DFT results

Task: estimate the GGA-PBEsol result for O_i in the W(110)/a-SiO₂/W(110) stack with 1.8 excess O per nm² (2.0 Å from the electrode's outer plane at interface 2, 8.8×10¹³ per cm²) (remark: one site in one model; not checked against measurements).
Answer: defect formation energy for electrons exchanged with the electrode Fermi level, with respect to O₂ molecules -3.87 eV

Task: estimate the r2SCAN+rVV10 result for Zn-alloyed SrTiO₃ perovskite with 1 Zn on the Sr sublattice per 4 formula units (stress-free, space group Pm) (remark: not checked against measurements).
Answer: maximum O displacement from the ideal position 0.58 Å

Task: estimate the PBEsol (partly with r2SCAN force constants) + T-matrix and Boltzmann transport result for a hydrogen dopant on an arsenic site in zinc-blende gallium arsenide (charge -2, H relaxed off the site, like an interstitial beside a vacancy, no free-carrier scattering) (remark: the same calculation in r2SCAN missed its lab check on dopants that give free carriers; the defect's scattering is probably a little low; may not be converged in the phonon mesh; rough, as it's largely extrapolated to long waves; from a small supercell, whose images affect the defect strongly; rough, as an atom is too loosely held to be harmonic; rough, as it relaxed to another structure than r2SCAN's; that move may be an artifact of one k-point; rough, as its distortion may be an artifact of one k-point).
Answer: κ_ph (T = 300 K, n_def = 1 × 10²¹ cm⁻³) 2.44 W/(m·K)

Q: What does r2SCAN+rVV10 give for an O atom (bonded to H and C, and to Zr of the surface) of intact adsorbed HCOOH on clean monoclinic ZrO₂(1̄11) slab (coverage 0.75 per nm²) (remark: at best metastable, as a reacted form is lower)?
A: The r(O-H) is 0.97 Å, the r(O-C) is 1.48 Å, the adsorbate–surface O–Zr bond length is 2.29 Å and the z − z(top heavy atom of the adsorbate-free surface) is 1.2 Å.

Task: estimate the ωB97M-V//ωB97X-D3(BJ) result for gaseous AlH2(AsH3) (name: (arsine)dihydridoaluminium).
Answer: E(cation//cation) − E(cation//neutral) -0.81 eV and energy of the relaxed anion relative to the anion at the neutral geometry -0.40 eV

Task: estimate the detailed balance with unit sticking on RPBE//rev-vdW-DF2 result for AlF* on Ru(0001) (remark: the same calculation in rev-vdW-DF2 missed its lab check on binding energies).
Answer: desorption rate constant at 200 °C, log10(k/s⁻¹) -10.8, desorption rate constant at 300 °C, log10(k/s⁻¹) -6.2 and desorption rate constant at 400 °C, log10(k/s⁻¹) -3.0

Q: What does r2SCAN+rVV10 give for perovskite-phase SrTiO₃ with La occupying 1 of the Sr sites and Al occupying 1 of the Ti sites in 4 formula units (lowest arrangement found, (001) film clamped to the lattice of SrMoO3, space group P1) (remark: not checked against measurements; for one orientation of the dopants)?
A: The average length of the bonds to aluminum is 1.943 Å, the shortest Al–ligand distance is 1.892 Å, the effective coordination number of Al is 5.9, the maximum Al displacement from the ideal position is 0.04 Å and the maximum O displacement from the ideal position is 0.24 Å.

Task: estimate the HSE06 on r2SCAN geometries result for an O atom (bonded to 4 Ga; to 3 Ga without the defect; 2.08 Å from the defect) at an O vacancy (charge +2; the missing O was bonded to 3 Ga; nearest metals Ga at 1.8 Å, Ga at 2.1 Å, Ga at 2.3 Å, In at 2.8 Å and Ga at 3.3 Å) in amorphous In-Ga-Zn oxide (In:Ga:Zn = 1:4:1) (remark: such values missed their lab check; a learned potential made the glass; includes a lasting rearrangement of the glass).
Answer: ¹⁷O QCC (C_Q) -1.71 MHz

Task: estimate the r2SCAN+rVV10 result for titanium atom replacing tungsten in a free-standing 2H-WSe₂ monolayer.
Answer: stable charge state at midgap Fermi level -1 e

Task: estimate the HSE06+rVV10 on r2SCAN+rVV10 geometries result for one Nb atom on free-standing monolayer 1H-MoS2 with two neighbouring empty S columns (remark: the same calculation in r2SCAN+rVV10 missed its lab check; a lower state that displaces an atom of the sheet isn't counted).
Answer: maximum binding energy over all sites, relative to the free atom (positive = bound) 6.65 eV and ΔE at the most stable site, relative to an adatom on the defect-free sheet -3.96 eV

Q: What does r²SCAN give for a Zn atom (bonded to 5 O; to 4 O without the defect; 2.76 Å from the defect) at interstitial H (charge -1; as a hydroxyl; nearest metals Zn at 2.3 Å, Zn at 2.4 Å, Zn at 2.8 Å, Zn at 2.8 Å and In at 2.8 Å) in amorphous indium gallium zinc oxide with an atomic ratio of In:Ga:Zn = 5:1:6 (remark: not checked against measurements; a learned potential made the glass; it may ionize in a larger cell; metals trap two of the electrons, and in HSE06 such forms are almost never as stable as charge +1; includes a lasting rearrangement of the glass; without the cell's charged background, about 0.2 eV higher per unit of positive charge; with the core hole its sign may differ)?
A: The ΔE_B(Zn 1s, initial state) with respect to the pristine-film Zn average is 0.09 eV and the initial-state Zn 1s core-level binding energy shift relative to the same atom in the defect-free structure is -0.20 eV.

Q: What does HSE give for As on Hf's site in monoclinic HfO2 in P21/c (net spin 1 μB at charge -4 and 0 μB at charge -5) (remark: it has rearranged away from the named sites; one charge is never the lowest (negative U))?
A: The mass-weighted displacement ΔQ between charge states -4 and -5 is 3.29 amu^½ Å and the maximum ionic displacement between the -4 and -5 charge states is 0.18 Å.

Q: What does harmonic transition-state theory on RPBE//rev-vdW-DF2 give for SiI* + H* → HI* + Si* on an Si-terminated NiSi₂(111) slab?
A: The log₁₀(k_1/s⁻¹), forward step, per site with θ = 1 for each adsorbed reactant, T = 200 °C is 3.7, the log₁₀(k_1/s⁻¹), forward step, per site with θ = 1 for each adsorbed reactant, T = 300 °C is 5.3, the log₁₀(k_1/s⁻¹), forward step, per site with θ = 1 for each adsorbed reactant, T = 400 °C is 6.4 and the log10(k_rev/s⁻¹) at 300 °C, per site at unit coverages is 11.9.

Q: What does PBE0-D3(BJ)//ωB97X-D3(BJ) give for gaseous AsI3 (name: arsenic triiodide)?
A: The ionisation energy (vertical) is 8.90 eV.

Q: What does HSE give for a lead dopant on a gallium site in alpha-gallium nitride (net spin 0 μB at charge +1 and 1 μB at charge 0) (remark: such barriers missed their lab check, and real ones can be far lower)?
A: The classical barrier to hole trapping by the defect in charge state 0, from configuration-coordinate curves is 1.51 eV.

Q: What does DFT-LDA give for rutile TiO2 ((100) film clamped to the lattice of MoO2, space group C2, the ideal rutile cell's axes, single domain at 0 K and fixed strain) (remark: the same calculation in r2SCAN+rVV10 missed its lab check; one mode may be slightly unstable; undoped rutile TiO2 comes out much too soft)?
A: The average static dielectric constant is 146, the static out-of-plane permittivity is 91.8, the static dielectric constant along a is 91.8, the static κ along the b axis is 164 and the static dielectric constant along c is 181.

Task: estimate the HSE06 on r2SCAN geometries result for an O atom (bonded to 1 In, 2 Ga and 1 Zn; 3.17 Å from the defect) at interstitial H (charge -1; as a hydroxyl; nearest metals Zn at 2.5 Å, Ga at 2.5 Å, Ga at 2.6 Å, Ga at 2.8 Å and Ga at 3.2 Å) in amorphous indium gallium zinc oxide with an atomic ratio of In:Ga:Zn = 2:3:1 (remark: such values missed their lab check; a learned potential made the glass; metals trap two of the electrons, and in HSE06 such forms are almost never as stable as charge +1).
Answer: ¹⁷O QCC (C_Q) -3.76 MHz

Q: What does GGA-PBEsol give for anatase TiO₂ co-doped with 2 Mg and 4 Ta on Ti sites per 12 formula units (lowest arrangement found, stress-free, space group P-1) (remark: not checked against measurements)?
A: The frequency of the lowest optical mode at Γ in the 36-atom cell without LO-TO splitting is 71 cm^-1 and the maximum zone-center optical frequency ω_max for the 36-atom cell excluding LO-TO splitting is 868 cm^-1.

Q: What does PBE0-D3(BJ)//ωB97X-D3(BJ) give for the gas-phase dissociative electron attachment e⁻ + Ni(allyl)2 → Ni(allyl) + allyl⁻ (remark: not checked against measurements)?
A: The 0 K thermochemical threshold energy is 2.87 eV.

Task: estimate the r2SCAN+rVV10//rev-vdW-DF2 result for the reaction HCOOH* → HCOO* + H* on Mo(110) precovered with 8.9 Cl per nm² (1.12 nm² cell) (remark: the same calculation in rev-vdW-DF2 missed its lab check on clean surfaces' barriers; the layer rearranges into a higher form than its reference, and a lower one may exist).
Answer: activation energy (E_a) relative to the adsorbed reactant state 0.34 eV and E_a,rev (from separately adsorbed products) 0.93 eV

Task: estimate the GGA-PBEsol result for the band of the symmetric C-H stretch of CH3 bonded to Si (3 modes per cell) at the reacting site after the step O-H* + SiMe3(NMe2) → O-SiMe3* + HNMe2 on dimerized Si(100)-(2×1) slab with one Si–OH and one Si–H bond per dimer (all Si–OH on the same side of the row) (1.2 nm² cell) (remark: the product may have lower forms).
Answer: harmonic freq. (intensity-weighted avg.) 2945 cm^-1

Task: estimate the scalar-relativistic r2SCAN result for an isolated pair of neutral Se and Sn atoms (lowest electronic state found, positive if the Sn end is positive).
Answer: dipole moment μ at an interatomic distance of 0.7 Å -2.72 D, dipole moment μ at an interatomic distance of 0.8 Å -1.71 D, dipole moment μ at an interatomic distance of 0.9 Å -1.02 D, dipole moment μ at an interatomic distance of 1 Å -0.76 D, dipole moment μ at an interatomic distance of 1.1 Å -0.70 D and dipole moment μ at an interatomic distance of 1.2 Å -0.69 D

Q: What does r2SCAN+rVV10 give for the reaction Si-C + HF → Si-F + H-C of one molecule with one Si-C bond in amorphous SiCN:H with a hydrogen content of 21 at.% (simulation cell Si₄₆N₃₂C₂₆H₂₈) (at one 1.96 Å bond picked for a low transition state, with the attacked Si bonded to 1 N and 3 C, and the leaving C to 4 Si at angles of 85°, 110° and 132° to the bond, with the molecule beside it, before it reacts) (remark: the glass is a bond-switching model)?
A: The interatomic distance from the attacked Si center to the leaving-group C is 1.96 Å, the Si–F distance (attacked atom to the molecule's F) is 4.09 Å, the distance of the transferred hydrogen atom from the molecule's fluorine atom is 1.00 Å and the separation between the departing carbon and the hydrogen being transferred is 4.53 Å.

Q: What does RPBE//rev-vdW-DF2 give for the decomposition of chemisorbed or physisorbed HCO to surface-bound CH and O on Co/Si-terminated CoSi(100) (remark: not checked against measurements)?
A: The reaction energy relative to isolated adsorbed species, without coadsorbate interactions is -0.11 eV.

Q: What does GGA-PBEsol give for tungsten aluminum boride MAB phase (r2SCAN structure, axes c < a < b)?
A: The G/A (ballistic) across (111) is 0.390 ×10¹⁵ S/m².

Task: estimate the ωB97M(2)//PBE0-D3(BJ) result for the gas-phase reaction (CH3)3CNH2 → CH3C(CH3)CH3 + NH2 (remark: not checked against measurements).
Answer: ΔH_r(T = 298 K) 364.3 kJ mol⁻¹

Task: estimate the r²SCAN result for O at the Σ5 (210)[001] symmetric tilt grain boundary in fcc Cu (one solute atom per 0.86 nm²) (remark: only its sign was checked against measurements).
Answer: ΔW_sep per solute atom (Rice-Wang), as-cleaved solute site, negative for embrittlement -0.95 eV and areal change in separation energy caused by the solute, with no solute rearrangement to other sites on the fracture surface -0.18 J m⁻²

Q: What does r2SCAN ΔSCF on HSE06 geometries give for an O atom (bonded to 2 Ga at 1.79 to 2.01 Å and 1 Zn at 1.95 Å; 3.5 Å from the defect's centre; 1.5 Å into the amorphous In3GaZn2O8 from the interface) at an O vacancy (charge +2; 0.1 Å into the amorphous In3GaZn2O8 from the interface) in a stack of amorphous Al₂O₃ on an amorphous In₃GaZn₂O₈ substrate (remark: atoms' shifts narrowly missed their lab check; one small model of the interface; includes a wider rearrangement of the stack; atoms move off their sites)?
A: The O 1s core-level shift (CLS) referenced to the same atom in the defect-free cell is 1.10 eV.

Q: What does LAK on r2SCAN geometries give for an O atom (bonded to 2 In and 1 Ga; 2.90 Å from the defect) at an O vacancy holding one H (charge +1; as H on metal; the missing O was bonded to 2 In and 1 Ga; nearest metals In at 1.9 Å, In at 2.1 Å, Ga at 2.6 Å, Ga at 3.1 Å and Ga at 3.3 Å) in amorphous ternary oxide containing indium and gallium in a mole ratio of 2 to 1 (remark: such values missed their lab check; a learned potential made the glass)?
A: The ¹⁷O QCC (C_Q) is 4.87 MHz.

Q: What does GGA-PBEsol give for the band of the up-and-down vibration of H bonded to three Co (one mode per cell) at the reacting site after the step EtSH → SEt* + H* (EtSH dissociates at a bond to H) on bare Co(0001) (0.8 nm² cell) (remark: such values missed their lab check in r2SCAN+rVV10; the product may have lower forms)?
A: The vibrational frequency in the harmonic approximation is 1212 cm^-1.

Task: estimate the GGA-PBEsol result for a single Ru adatom on W(110) with Co in a quarter of its top layer (remark: not checked against measurements; the added element's arrangement is assumed).
Answer: lowest-barrier direction's hop activation energy 0.999 eV and exchange diffusion barrier with a surface atom 1.069 eV

Q: What does r2SCAN+rVV10 give for a superlattice of alternating rutile TiO₂ and SnO₂ layers in the (001) orientation (1 and 3 cation planes in turn, stress-free, space group Cmmm) (remark: not checked against measurements)?
A: The VBM O fraction is 1, the relative contribution of Ti orbitals to the CB edge is 0.80, the relative contribution of Sn orbitals to the CB edge is 0.15 and the relative contribution of O orbitals to the CB edge is 0.05.